Calculated properties

* GePt₃SiTi in No. 187: MACE-MPA-0 (machine-learned potential) volume per atom 15.2 Å^3/atom
* NaCaSb in F-43m: HSE06+BSE binding energy of the lowest Q = 0 exciton 0.272 eV
* BaBiSe2F in P4/nmm: SevenNet-l3i5 (machine-learned potential) volume per atom 28.0 Å^3/atom
* CoFeGa₂Mn₂Mo₂ in No. 115: PBEsol+DMFT largest paramagnetic-state d-shell local moment at long times 0.455 μB, largest instantaneous d-shell moment m_inst 1.939 μB, quasiparticle mass enhancement 1.560